## baddeleyite-type HfO2, Si–vacancy defect pair (Si_Hf–Va_Hf), charge -3, C1 symmetry, local vibrational mode: the 3rd highest of 3, mainly a stretch of O-Si
r2SCAN results
remark: its lab check passed, but had no case like this; may lie within the host's longitudinal optical band
isotope shift of the harmonic wavenumber (³⁰Si in place of ²⁸Si at the defect's Si): -6.0 cm-1
isotope shift of the harmonic wavenumber (¹⁸O in place of ¹⁶O at an O 1.66 Å from the defect's Si): -28.7 cm-1